crystal	case	theory	remark	thermochemical threshold energy at 0 K [eV]
gas-phase dissociative electron attachment e⁻ + Ru(dmpd) → Ru⁻ + dmpd	dmpd: 2,4-dimethylpentadienyl	r²SCAN-D4//ωB97X-D3(BJ)	not checked against measurements; an atom's spin-orbit lowering may be too small	2.15
dissociative electron capture by gaseous Fe(CO)₄(PH₃) to form the Fe(CO)₄⁻ anion and neutral PH₃	-	r²SCAN-D4//ωB97X-D3(BJ)	not checked against measurements; the double hybrid and the other functionals disagree	-1.05
loss of F⁻ from BF₂(NH₃) on gas-phase electron attachment to leave neutral BF(NH₃)	-	ωB97M-V//ωB97X-D3(BJ)	not checked against measurements; a ligand is only loosely held, with no true bond	2.08
reaction (SiH₃)₂O(g) + e⁻ → SiH₂(OSiH₃)⁺(g) + H⁻(g) + e⁻	-	CCSD(T)//ωB97X-D3(BJ)	not checked against measurements	10.28
the gas-phase dissociative ionization e⁻ + SO2 → SO⁺ + O + 2 e⁻	-	PBE0-D3(BJ)//ωB97X-D3(BJ)	not checked against measurements	15.84
loss of I⁻ from ICN on gas-phase electron attachment to leave neutral CN	parent molecule: cyanogen iodide	CCSD(T)//ωB97X-D3(BJ)	not checked against measurements	0.31
dissociative attachment of a free electron to an isolated PdCl molecule producing Pd and Cl⁻	-	CCSD(T)//ωB97X-D3(BJ)	not checked against measurements	-0.66
electron-attachment-induced fragmentation of vapor-phase SiFBrI₂ into SiBrI₂⁻ and neutral F	-	B2GP-PLYP-D3(BJ)//ωB97X-D3(BJ)	not checked against measurements	3.01
loss of I⁻ from CH₂BrI on gas-phase electron attachment to leave neutral CH₂Br	-	B2GP-PLYP-D3(BJ)//ωB97X-D3(BJ)	not checked against measurements	-0.81
gas-phase dissociative ionization e⁻ + EtC≡CEt → CH3CHCCCH2CH3⁺ + H + 2 e⁻	parent molecule: 3-hexyne	B2GP-PLYP-D3(BJ)//ωB97X-D3(BJ)	this method's mean absolute error is over its lab check's limit	10.73
the gas-phase dissociative ionization e⁻ + GaMe2(NHtBu) → GaMe(NHtBu) + CH3⁺ + 2 e⁻	-	ωB97M-V//ωB97X-D3(BJ)	not checked against measurements	13.00
the gas-phase dissociative electron attachment e⁻ + WF5Cl → WF4Cl⁻ + F	-	B2GP-PLYP-D3(BJ)//ωB97X-D3(BJ)	not checked against measurements	2.17